Computed values

Compound & Symmetry & System & Functional & Remark & Result \\
\hline
gas-phase dissociative electron attachment e⁻ + MnCp(NH2) → MnCp + NH2⁻ & - & - & B2GP-PLYP-D3(BJ)//ωB97X-D3(BJ) & not checked against measurements & thermochemical onset at 0 K 2.60 eV \\
wurtzite GaN doped with 8.33% B on the cation sites & - & (0001) thin film under -1% biaxial strain, one quasirandom Ga$_{44}$B$_4$N$_{48}$ supercell & r2SCAN+rVV10 & this method missed its lab check & in-plane optical dielectric constant (perpendicular to c) 5.30; electronic contribution-only relative permittivity ε$_∞$,33, 3 ∥ c 5.56 \\
monoclinic IGZO & P2/m, no. 10 & point defect v$_{\mathrm{In}}$, Ga and Zn ordered in rows, charge -2, spin 1/2, on the In site with 6 O at a mean 2.19 Å, about Cs symmetry, nucleus: Ga with 5 O at 1.87 to 2.19 Å, 3.7 Å from the atom with the most spin, mean of 2 alike & DD-PBE0 on HSE06 geometries & the isotropic part lacks core polarization & A$_{iso}$(⁶⁹Ga) -2.81 MHz; anisotropic part (A∥ − a$_{iso}$)/2 of the ⁶⁹Ga hyperfine interaction 0.38 MHz \\
HF adsorbed on Si-terminated TaSi2(10-12) & - & - & detailed balance with unit sticking on r2SCAN+rVV10//rev-vdW-DF2 & the same calculation in rev-vdW-DF2 missed its lab check on binding energies & log10 of the rate constant for desorption in s⁻¹ at 200 °C 11.6; log10 of the rate constant for desorption in s⁻¹ at 300 °C 11.9; log10 of the rate constant for desorption in s⁻¹ at 400 °C 12.1 \\